compound & space group & theory & remark & result \\
\hline
MgTiO2 & P-1 & DFT-HSE06 & - & formation energy from the elements -2.61 eV per atom \\
Hf2 Ni1 O5 & P-1 & r2SCAN+U & - & formation energy from the elements -3.17 eV per atom \\
CaRuInGe2 & P4/nmm & DFT-r2SCAN & - & formation energy from the elements -0.37 eV per atom \\
Mg2 O3 Zr1 & P6_3/mmc & DFT-r2SCAN & - & atomic volume 10.3 Å³ per atom \\
Cd1 Ga1 Nb3 Ti3 & R3 & r2SCAN+rVV10 & the magnetic order is undecided & maximum local magnetic moment 0.24 μ_B; μ_0M_s 0.12 T; magnitude of the spin polarization at the Fermi level 19 %; min(E_non-FM) − E_FM 2 meV per magnetic atom \\
AlSi2C2N & Cmc21 & r2SCAN+rVV10 & - & compression modulus 223 GPa \\
Ca2 Fe1 Nb1 O6 & C2/c & DFT-HSE06 & - & calculated bandgap energy 2.40 eV \\
(10-17) La2 S1 Sn1 surface & R-3m & r2SCAN+rVV10 & - & E_vac − E_F 3.48 eV \\